Calculated properties

With r²SCAN, we obtain for rruffite (Ca₂Cu(AsO₄)₂·2H₂O) an enthalpy of formation of -1.74 eV atom⁻¹.
With r²SCAN, we obtain for BaGd2ZnO5 (Pnma) an abs(CQ) for Zn of 12.0 MHz and a frequency of the uppermost Zn NQR line of 3.58 MHz.
Calculations on Li₂PbThS₄ (No. 10) with r²SCAN yield a density of states effective mass for electrons of 1.5 m_0, an effective density of states in the conduction band at room temperature of 4.4e+19 cm⁻³, an energy difference between the first and second conduction bands of 0.43 eV, a valence-band hole effective mass of 0.86 m_0, a density of states effective mass of holes of 2.3 m_0 and an effective density of states in the valence band at room temperature of 8.6e+19 cm⁻³.
With r²SCAN, we obtain for ZrCrSi (No. 62) an electric field gradient Vzz at Zr of -0.98 ×10²¹ V/m², an EFG asymmetry parameter η at the Zr site of 0.46, an abs(CQ) for Zr of 4.15 MHz, a frequency of the uppermost Zr NQR line of 1.20 MHz, an electric field gradient Vzz at Cr of 1.25 ×10²¹ V/m² and an EFG asymmetry parameter η at the Cr site of 0.29.
Calculations on C₃H₃NO₂S₂ (No. 14) with r2SCAN+rVV10 shifted to the HSE06 gap yield a long-wavelength refractive index of 2.07, an electronic part of the relative permittivity (εel) of 4.26, an index of refraction at 589 nm of 2.22, a birefringence in the long-wavelength limit of 0.726, a birefringence (λ = 589 nm) of 0.987 and an E_onset (direct absorption, α = 1/μm) of 3.18 eV.
Calculations on Ba₂ZnSc(BO₃)₃ (No. 2) with r²SCAN yield an electric field gradient Vzz at Zn of 8.64 ×10²¹ V/m², an EFG asymmetry parameter η at the Zn site of 0.14, an abs(CQ) for Zn of 25.5 MHz, a frequency of the uppermost Zn NQR line of 7.62 MHz, an electric field gradient Vzz at Sc of 2.19 ×10²¹ V/m² and an EFG asymmetry parameter η at the Sc site of 0.53.
Calculations on C10H20O2Si (P-1) with r2SCAN+rVV10 yield an enthalpy of formation of -0.35 eV atom⁻¹.
Calculations on KTbMo₂O₈ (No. 60) with r²SCAN yield an electron occupation of the 2p subshell per oxygen atom of 4.8 and a centre of gravity of the occupied O 2p states with respect to the top of the valence band of -2.00 eV.